{"compound": "Y3Au7Si4 (yttrium gold silicide)", "space_group": "C2/m, No. 12", "method": "DFT (r2SCAN)", "net magnetization [μ_B/atom]": 0.00}
{"compound": "Zn16Si8O31S", "space_group": "P1", "method": "r2SCANh", "net magnetization [μ_B/atom]": 0.00}
{"compound": "K9Ta10O30 (potassium tantalum oxide)", "space_group": "P-1, No. 2", "method": "DFT (r2SCAN)", "net magnetization [μ_B/atom]": 0.02}
{"compound": "ZnReB4C16N16", "space_group": "P-3m1", "method": "r2SCAN+rVV10", "remark": "the magnetic order is undecided", "net magnetization [μ_B/atom]": 0.03}
{"compound": "Al4Sb3As", "space_group": "I-42m, No. 121", "method": "r2SCAN+rVV10", "net magnetization [μ_B/atom]": 0.00}
{"compound": "OsO2", "space_group": "P42/mnm", "method": "DFT (r2SCAN)", "net magnetization [μ_B/atom]": 0.00}
{"compound": "Bi4TeS5", "space_group": "C2/m, No. 12", "method": "r2SCAN+rVV10", "net magnetization [μ_B/atom]": 0.00}
{"compound": "YCr2Al20 intermetallic", "space_group": "Fd-3m, No. 227", "method": "DFT (r2SCAN)", "net magnetization [μ_B/atom]": 0.14}